DFT results

r²SCAN+rVV10 run on N-substituted m-phase Hf₀.₅Zr₀.₅O₂ (P21/c) with an anion-site N fraction of 6.25% and a compensating O-vacancy fraction of 3.12%, σ = 0, single SQS configuration, Hf₁₆Zr₁₆O₅₈N₄ finished: mean Born effective charge of Hf = 5.15 e, mean Born effective charge of Zr = 5.12 e, mean Born effective charge of O = -2.61 e, mean Born effective charge of N = -3.16 e
r²SCAN+rVV10 run on bare Mo(110), reaction NMe2* → MeN=CH2* + H* (ligand's decomposition on a metal; following HNMe2 → NMe2* + H), 1.12 nm² cell finished: activation barrier = 0.60 eV, reverse barrier = 1.10 eV
r²SCAN+rVV10 run on Ru(0001) with 1 ML of H in fcc hollow sites, (dimethylamino)trimethylsilane adsorbed, 1.01 nm² surface unit cell (remark: not checked against measurements) finished: molecular adsorption energy (negative if bound) = -0.71 eV
RPBE on rescaled r²SCAN geometries run on CoSi₂ [Fm3̄m], freestanding [110]-oriented nanowire, 0.62 nm in diameter,, Co₃Si₆ per period, 9 atoms in total (remark: functionals differ widely on its moments) finished: largest atomic magnetic moment = 0.60 μB, lowest atomic magnetic moment (negative if opposed to the largest) = 0.00 μB, net sum of the atomic magnetic moments (per 9-atom cell) = 1.36 μB
PBE0-D3(BJ)//ωB97X-D3(BJ) run on formation of the CF₃⁺/Cl⁻ ion pair in electron collisions with free CF₃Cl molecules (remark: not checked against measurements) finished: thermochemical threshold energy at 0 K = 9.18 eV
DFT-LDA run on parallel bilayer of Bi2Se3 on InSe in AbbA AbCaB stacking, bottom-up stacking notation, uppercase anions, strained into a commensurate 1×1 cell (remark: not checked against measurements) finished: energy relative to AbbA BcAbC stacking = 97.22 meV per unit cell, interlayer spacing between the facing atomic planes = 3.559 Å, electrostatic potential step (vacuum above minus below) = -48.8 mV
PBE0-D3(BJ)//ωB97X-D3(BJ) run on gas-phase dissociative electron attachment e⁻ + GeMe2(tBu) → GeMe(tBu)⁻ + CH3 (remark: not checked against measurements) finished: thermochemical threshold energy at 0 K = 1.42 eV
PBEsol (partly with r²SCAN force constants) + T-matrix and Boltzmann transport run on ZnO, Y on the Zn site (YZn), q = +1, w/o free-carrier scattering, directional avg. (remark: the same calculation in r2SCAN missed its lab check on dopants that give free carriers; the defect's scattering is probably a little low) finished: threshold defect concentration (lowering the lattice thermal conductivity at 300 K by 10%) = 1.3e+19 cm⁻³, threshold defect concentration (lowering the lattice thermal conductivity at 300 K by 50%) = 2.9e+20 cm⁻³
r²SCAN+rVV10 with HSE06 band edges run on GaSb, As on the Ga site (AsGa) (remark: an unsure finite-size correction; a charge may not be stable; spin-orbit coupling matters here, and is left out) finished: transition level above valence band (+2/+1) = 0.05 eV, transition level below conduction band (+2/+1) = 0.83 eV
r2SCAN meta-GGA run on an interstitial H2 molecule in amorphous Ga-Zn oxide (Ga:Zn = 1:2), mean over sites beside voids (remark: a learned potential made the glass; not checked against measurements) finished: lowest single-hop barrier (charge 0, from H2 to one H on metal and a hydroxyl) = 0.46 eV, lowest single-hop barrier (charge 0, H2 moves to another place) = 0.86 eV
transition-state theory on HSE06-D3(BJ)//r²SCAN+rVV10 run on amorphous HfO₂ surface bearing 6.7 OH groups per nm², reaction C3H9Si* + H2O → C3H10OSi + H* at a full inhibitor layer of hexamethyldisilazane (bound by SiMe3(NHSiMe3) + H* → SiC3H9* + SiC3H11N; 2.5 per nm²), supercell area 1.19 nm², p_gas = 10 Pa (remark: r2SCAN+rVV10 missed its lab check on layers' densities and losses; one patch of a glass that a learned potential made; with estimated vibrations) finished: log10 of the rate constant of the reaction from the adsorbed state in s⁻¹ (250 °C) = -7.2
ωB97M-V//r²SCAN+rVV10 run on amorphous Ta₂O₅ surface bearing 4.7 OH groups per nm², reaction O-[C4H12NSi]* + Ru(EtCp)2 → O-Ru(EtCp)* + [C4H12NSi]EtCp (Ru(EtCp)2 = bis(ethylcyclopentadienyl)ruthenium) at a full inhibitor layer of bis(dimethylamino)dimethylsilane (bound by SiMe2(NMe2)2 + H* → SiC4H12N* + C2H7N; 3.1 per nm²), less one molecule per cell,, 1.27 nm² surface unit cell (remark: not checked against measurements; from a constrained structure, not a true saddle; one patch of a glass that a learned potential made; the slab has a lower form) finished: transition-state energy (relative to the separated reactants) = 4.31 eV, activation barrier (from the adsorbed state) = 5.16 eV